Computed values

Crystal, Space group, Case, Method, Remark, E_f [eV]
TiMo7, R-3m, "neutral Mo-on-Ti antisite, 32-atom cell, Ti-rich", r²SCAN+rVV10, -, 0.6
Cd4 S3 Se1, No. 6, "neutral sulfur-site vacancy (V_S) (site 3 of 3), 32-atom supercell, referenced to the pure elements", rev-vdW-DF2, doubtful: it includes the strain energy of another functional's geometry, 2.7
Ag14 Ga1 Ge1, No. 38, "neutral interstitial oxygen (Oᵢ), 32-atom supercell, referenced to the pure elements", DFT-LDA, doubtful: it includes the strain energy of another functional's geometry, -1.9
Ge3 Si1, No. 148, "neutral silicon-site vacancy (V_Si), 64-atom supercell, Si-rich conditions", DFT-LDA, doubtful: it includes the strain energy of another functional's geometry, 1.0
MgCdZn2Se4, P3m1, "neutral Cd-on-Mg antisite, 32-atom cell, from the pure elements", r²SCAN+D3(BJ), -, 1.5
Mg3HfCo8, P3m1, "neutral Mg-on-Co antisite (site 4 of 4), 36-atom cell, from the pure elements", AM05, doubtful: it includes the strain energy of another functional's geometry, 1.3
P1 S1 Sc4 Se2, No. 10, "neutral native sulfur interstitial (Sᵢ), 32-atom supercell, referenced to the pure elements", DFT (r2SCAN), -, 2.2
In6 Mg2 Sr1, No. 71, "neutral strontium-site vacancy (V_Sr), 36-atom supercell, referenced to the pure elements", r²SCAN+D3(BJ), -, 2.6
Au4 Ga1 La2 Si3, No. 115, "neutral lanthanum antisite on the gold site (La_Au) (site 1 of 3), 30-atom supercell, referenced to the pure elements", TM, doubtful: it includes the strain energy of another functional's geometry, 1.4
Ge1 N8 Si2 Sn3, No. 160, "neutral nitrogen-site vacancy (V_N) (next to 1 Ge), 28-atom supercell, referenced to the pure elements", PET-OMat-S+D3(BJ) (machine-learned potential), -, 1.5
Ge1 O4 Sn1, No. 12, "neutral native germanium interstitial (Geᵢ), 36-atom supercell, referenced to the pure elements", SevenNet-l3i5 (machine-learned potential), -, -0.5
NaScPb2O6, R3, "neutral Sc interstitial, 30-atom cell, from the pure elements", DFT (r2SCAN), -, -5.9
Sr6N2OF3, C2/m, "neutral N interstitial, 36-atom cell, from the pure elements", DFT (PBEsol), -, -2.6
Al3 Ga1 La2 Zn4, No. 115, "neutral lanthanum-site vacancy (V_La), 30-atom supercell, referenced to the pure elements", PET-MAD-S 1.6 (machine-learned potential), -, 4.1
Ge8 Si7 Sn1, No. 38, "neutral tin antisite on the silicon site (Sn_Si) (site 2 of 4), 32-atom supercell, referenced to the pure elements", hybrid DFT (HSE06), doubtful: it includes the strain energy of another functional's geometry, 0.3
Pb6Cd2SeTe7, Pm, "neutral Cd vacancy (next to 6 Te), 32-atom cell, from the pure elements", SevenNet-0 (machine-learned potential), -, 0.7